Simulation summary

According to r2SCAN+rVV10//rev-vdW-DF2, the elementary step SiClCH3* + * → CH3* + SiCl* on Si-terminated NiSi2(111) (remark: not checked against measurements) has a reaction energy (each species adsorbed separately) of -0.23 eV.

According to scalar-relativistic r2SCAN, a neutral Al atom interacting with a neutral Pb atom in vacuum (lowest electronic state found, classical scattering, repulsive part of the potential, Al projectile on a stationary Pb target, lab-frame energy) (remark: not checked against measurements) has a nuclear stopping cross section (at 113 eV) of 96.4 eV Å², a nuclear stopping cross section (at 339 eV) of 178 eV Å², a nuclear stopping cross section (at 1130 eV) of 309 eV Å² and a nuclear stopping cross section (at 3391 eV) of 461 eV Å².

At the DD-PBE0 level, one absorbed water molecule (undissociated or split into a hydroxyl pair) in an amorphous oxide with cation ratio In:Ga:Zn = 2:1:3 (remark: a learned potential made the glass; not checked against measurements, and a related check on crystals missed) shows a standard deviation over sites beside voids of the energy as two hydroxyls less that as the whole molecule of 0.55 eV.

According to HSE06 hybrid DFT, the C_Si defect near the polar-face SiO2/4H-SiC interface (0.8 Å into the 4H-SiC from interface 1, the Si face, (0001), of 4H-SiC against SiO2, at a site bonded to 3 C + 1 O) (remark: one site in one model) has a net spin moment (charge state +2) of 0.00 μB, a length of the C atom's shortest bond, to C (charge state +2) of 1.276 Å and an intrinsic atomic orbital (IAO) charge of the C atom (charge state +2) of -0.36 e.

According to PBEsol on r2SCAN geometries, Ni-site Au in amorphous Zr61Ni39 (averaged over sites) (remark: not checked against measurements; a learned potential made the glass; only 2 sites gave a value) has a substitution energy (against bulk Au and bulk Ni) of -0.23 eV.

At the HSE06-D3//r2SCAN+rVV10 level, B2H6 adsorbed on bare Si(100), with buckled dimers (p(2×2)) (coverage 0.85 per nm², intact) (remark: the same calculation in r2SCAN+rVV10 missed its lab check; at best metastable, as a reacted form is lower in r2SCAN+rVV10) shows an adsorption energy (negative if bound) of -0.50 eV.

At the r2SCAN meta-GGA level, the IDB* configuration of the (11-20) inversion domain boundary in hexagonal zinc sulfide [P63mc] (after shear displacement parallel to the boundary plane, starting from the ideal structure) (remark: not checked against measurements) shows a fault energy of 182 mJ/m².

At the r2SCAN-D4//PBE0-D3(BJ) level, the gas-phase reaction cyclo[C(CCH2)CHCHCHCH] → cyclo[C(CCH)CHCHCHCH] + H shows a reaction enthalpy at 298 K of 335.8 kJ/mol.